DFT results

We ran r2SCAN0 on Na₂Se₂O₇ (P1̄) and found that its formation energy per atom is -1.14 eV/atom. When Na2Se2O7 (phase not stated) is measured, the formation enthalpy is -1.2429 eV/atom (single crystal, 298.15 K, from enthalpy of dissolution in water, solution calorimetry).
When strontium tetraborate (SrB₄O₇) (C2) is calculated with hybrid DFT (HSE06), the formation energy per atom is -2.72 eV/atom. Experiment gives SrB4O7 (orthorhombic, Pmn21) a formation enthalpy of -3332.6 kJ/mol, or -2.8783 eV/atom (298 K).
We ran DFT (r2SCAN) on ReMn₂GeC (Cmcm) and found that its formation energy per atom is -0.01 eV/atom.
When MnTaTe₂ (P3m1) is calculated with r2SCAN+rVV10, the formation energy per atom is -0.25 eV/atom.
We ran DFT (r2SCAN) on MgHfZn₂ (P3m1) and found that its formation energy per atom is -0.13 eV/atom.
We ran DFT (r2SCAN) on Ga₂B (P1̄) and found that its formation energy per atom is 0.08 eV/atom.
When Ti₈Si (P3̄m1) is calculated with DFT (r2SCAN), the formation energy per atom is -0.18 eV/atom.
When Ba₂Ag₂PbBi₂Te₄ (P3̄m1) is calculated with r2SCAN+rVV10, the formation energy per atom is -0.82 eV/atom.